First-principles data

Compound	Symmetry	Theory	Remark	Result
LiTbW2O8	P2/c	r2SCAN shifted to the HSE06 gap	4f levels left out	onset of direct absorption at 1 per μm 5.26 eV; theoretical onset above band gap 0.14 eV; onset of direct absorption at 10 per μm 5.37 eV; direct absorption at 589 nm 0.00 per μm; efficiency of an ideal solar cell 0.5 μm thick by direct absorption 0.0 %
Nb2Ni2Sn	Cmmm	r²SCAN	-	colour CIELAB (L*) 79; colour CIELAB (a*) 0.00; colour CIELAB (b*) 0.00; colour CIELAB (C*) 0.00
Sn₄Ag₃CaBa₂	P-4m2	r²SCAN	-	permittivity at 633 nm (ε1) -0.58; permittivity at 633 nm (ε2) 13
Ce₂SrK₃S₆	C2/m	r2SCAN+rVV10	-	net moment 0.00 μB/atom